crystal, space group, case, method, remark, calculated lowest direct bandgap [eV], expt.
Bi2Te3, I41md, -, r2SCAN, doubtful: it relaxed to a cell whose proportions differ from the given one's by over 8%, 0.996, Bi2Te3 (R-3m): smallest direct gap = 0.18 eV
ZrSn2S2Se4, C2/m, at 0.5 GPa, HSE06+D3(BJ), -, 1.209, -
Mg₅Hg₂S₆Se, Imm2, -, GW (G0W0@r2SCAN), -, 1.875, -
BaV₂PdO₈, P3̄, +1% biaxial strain in the (11-20) plane, HSE06, -, 3.442, -